cubic VMo (Fd-3m, No. 227), neutral Mo monovacancy, V-rich limit, 32-atom supercell by DFT-LDA (remark: doubtful: it includes the strain energy of another functional's geometry) -> formation enthalpy 4.14 eV
tetragonal AuAg5Te8 (I-4, No. 82), neutral interstitial C atom, 28-atom simulation cell, with respect to the elemental phases by HSE06 hybrid DFT (remark: doubtful: it includes the strain energy of another functional's geometry) -> formation enthalpy 4.11 eV
rhombohedral Mg2ScSbO6 (R3, No. 146), neutral Mg monovacancy (site 2 of 2), 40-atom simulation cell, with respect to the elemental phases by r2SCAN meta-GGA -> formation enthalpy 9.62 eV
trigonal Mg3Y3CuZnGa (P3, No. 143), neutral Y monovacancy, 27-atom simulation cell, with respect to the elemental phases by DFT (PBEsol) -> formation enthalpy 2.92 eV
tetragonal LaIrAl6 (P4/mmm, No. 123), neutral interstitial Al, 32-atom simulation cell, with respect to the elemental phases by OFR2 (remark: doubtful: it includes the strain energy of another functional's geometry) -> formation enthalpy 0.60 eV
tetragonal Sr2Ir3CuGa4 (P-4m2, No. 115), neutral interstitial H atom, 30-atom simulation cell, with respect to the elemental phases by DFT-LDA (remark: doubtful: it includes the strain energy of another functional's geometry) -> formation enthalpy -0.38 eV
Cs4FeO3 (P-1), neutral O vacancy (7-fold site), 32-atom cell, from the pure elements by r2SCAN+rVV10 (remark: doubtful: it includes the strain energy of another functional's geometry) -> formation enthalpy 5.05 eV
tetragonal Mg4Ga2N (I41/amd, No. 141), neutral interstitial N, 28-atom simulation cell, with respect to the elemental phases by revTPSS (remark: doubtful: it includes the strain energy of another functional's geometry) -> formation enthalpy -0.28 eV